1. Ge (germanium) (space group P2₁): HSE06 calculated least direct gap 0.64 eV
2. Zn2WO5 (space group I41/amd): r2SCAN calculated least direct gap 2.77 eV
3. FeScC₂ (space group P6₃/mmc): PBEsol shear modulus 123 GPa, Young's modulus 306 GPa
4. Zn₂PbO₄ (space group Imma): r2SCAN energy of formation -1.32 eV/atom
5. AlRuMnTi (space group F-43m): r2SCAN density 6.86 g/cm³, energy above competing phases 16 meV/atom, cohesive energy 5.03 eV/atom, states at Fermi level 0.48 per eV per atom
6. Ta2Mn3Al (space group R-3m), (01-15) surface: r2SCAN work function 4.30 eV
7. Fe₆BaO₁₀ (space group F23): r²SCAN+U, by a search for non-collinear orders net moment with spins free to turn 0.00 μB per formula unit
8. Fe₂MnNi₃O₈(120) slab (space group Imma): r2SCAN surface energy 1.32 J/m2
9. Pd₃NdH₄ (space group P-42₁m): HSE06+D3 (remark: 4f moments left out) net moment 0.00 μB/atom
10. CoFeC2N6H12S4 (space group P1): r²SCAN+rVV10 bulk modulus 20 GPa
11. Ga₂FeGe (space group P4₂nm): r2SCAN volume 15.5 Å³/atom
12. MgCoCuZn2As3 (space group Pmm2): r²SCAN+rVV10 calculated band gap 0.00 eV